- barium tin oxide (Ba₂Sn₃O₈) (space group C2/m): HSE06 formation enthalpy -2.11 eV per atom
- La₃Te₂S (112̄0) surface (space group P3̄m1): r2SCAN (remark: on (11−20), next to La) dissociation barrier of adsorbed H₂ (r2SCAN) 0.02 eV, H₂ dissociation TS energy (r2SCAN) -0.23 eV, dissociative chemisorption energy of H₂ with fragments on neighbouring sites at the r²SCAN level -2.05 eV
- radium strontium titanium oxide (RaSr₃Ti₄O₁₂) (space group Im3̄m): r2SCAN+rVV10 density ρ 5.95 g/cc, formation energy with respect to competing phases 15 meV atom⁻¹, E_coh 6.54 eV per atom
- alpha-As₂Te₃ (space group C2/m): r2SCAN+rVV10 shear modulus G 18 GPa, elastic modulus (E) 45 GPa
- NbAu₃ intermetallic (space group Pmmn), (010) surface: r2SCAN surface energy per unit area 1.47 J/m^2
- Pd₂P₂O₇ (001) surface (space group C2/c): r2SCAN surface energy per unit area 0.69 J/m^2
- ScHf₁₅Ti₁₆Al₁₆ intermetallic (space group P3̄m1): r2SCAN density ρ 7.47 g/cc, formation energy with respect to competing phases 24 meV atom⁻¹, E_coh 5.17 eV per atom, N(EF) 0.84 per eV per atom
- CuMn₆(P₃O₁₀)(P₂O₇)₂ (space group P2₁/m), metal: Li: r2SCAN+U reduction potential vs. Li 3.01 V, Li capacity of the first reduction step 51 mAh/g
- barium scandium oxide (Ba₂Sc₂O₅) (space group Pbam), neutral O vacancy (V_O): r2SCAN total magnetic moment change ΔM upon vacancy formation 0.00 μ_B
- MAX-phase Zr₂InN: r2SCAN+rVV10 average volume per atom 17.4 Å^3/atom
- YCr₂Al₂₀ intermetallic (space group Fd3̄m): r2SCAN average volume per atom 16.1 Å^3/atom
- strontium holmium iridium oxide (Sr₂₄HoIr₇O₄₈) (space group P1̄): r2SCAN formation enthalpy -2.34 eV per atom